Computed values

- Zn4PbGeO8 [F-43m]: r2SCAN volume per atom 11.3 Å3/atom